Simulation summary

Task: estimate the PBEsol result for orthorhombic FeS2 (under biaxial strain of +1.5% in the (001) plane).
Answer: ΔE vs. the undeformed cell 6.482 meV/atom and direction-averaged in-plane stress σip (positive for tension) 5.342 GPa

Q: What does PET-OMat-S (machine-learned potential) give for rhombohedral AlIn2ScN4 (R-3m) (under biaxial strain of +2.4% in the (0001) plane)?
A: The ΔE vs. the undeformed cell is 16.54 meV/atom and the direction-averaged in-plane stress σip (positive for tension) is 9.266 GPa.

Q: What does PBEsol on HSE06 bands+SOC give for trigonal Ti2CN4 (P-3m1)?
A: The directionally averaged electron mobility at 300 K is 26.45 cm²/(V s), the basal-plane electron mobility at 300 K is 36.64 cm²/(V s), the electron mobility parallel to c at 300 K is 6.056 cm²/(V s), the isotropically averaged hole mobility (T = 300 K) is 28.66 cm²/(V s), the μh (⊥ c, 300 K) is 25.84 cm²/(V s) and the μh along c at 300 K is 34.28 cm²/(V s).

Q: What does PET-OMAD-S (machine-learned potential) give for tetragonal Zn3AuIr2 (P4/mmm)?
A: The second-order elastic constant C44 is 86.35 GPa and the Voigt-Reuss-Hill Poisson ratio ν_VRH is 0.346.